DFT results

r2SCAN gives Ga2 N3 Y1 (space group #15) a CBM effective mass of 0.19 m_e.
r2SCAN+rVV10 predicts that cadmium metastannate (space group #155) has a CBM effective mass of 0.18 m_e.
AM05 gives vacancy-ordered double perovskite Rb2SnCl6 (space group Fm-3m) a CBM effective mass of 0.55 m_e.
PBE+U gives ordered SrHf0.5Zr0.5O3 (space group #123) a CBM effective mass of 0.52 m_e.
mBJ predicts that HgZnSiSe2S2 (space group P-4) has a CBM effective mass of 0.28 m_e.
PBEsol gives Lu1 O7 Si2 Y1 (space group #5) a CBM effective mass of 0.48 m_e.
PBEsol gives a 2D sheet of ordered GeS0.5Se0.5 (remark: doubtful) a CBM effective mass of 0.20 m_e.
PBEsol predicts that ordered Mg0.5Zn0.5Se (space group #166) (under uniaxial strain of -2% in the [0001] direction) (remark: doubtful: the gap is so narrow that the bands may be inverted) has a CBM effective mass of 0.21 m_e.
PBE predicts that Cu2GaAlSe4 (space group I-4) (-1.5% uniaxial strain along [100]) has a CBM effective mass of 0.08 m_e.
LDA predicts that ordered MoSSe0.75Te0.25 (space group #156) (remark: doubtful: the gap is so narrow that the bands may be inverted) has a CBM effective mass of 0.60 m_e.
PBEsol gives T1-phase sodium metaniobate (space group #63) (remark: doubtful) a CBM effective mass of 0.45 m_e.
LDA predicts that ordered Al0.5In0.5GaS3 (space group #146) (under uniaxial strain of +1.5% in the [11-20] direction) has a CBM effective mass of 0.11 m_e.
r2SCAN gives O5 Ta1 V1 (space group #6) (3 GPa) (remark: doubtful) a CBM effective mass of 1.06 m_e.
PBE predicts that YGa4N5 (space group Immm) has a CBM effective mass of 0.38 m_e.
PBE predicts that B1 Rb1 Se3 (space group #14) (biaxially strained by -0.8% in the (100) plane) has a CBM effective mass of 0.83 m_e.
When BP (zincblende, F-43m) is measured, the electron mass is 0.67 m_e (300 K). PBE gives wurtzite boron monophosphide a CBM effective mass of 0.35 m_e.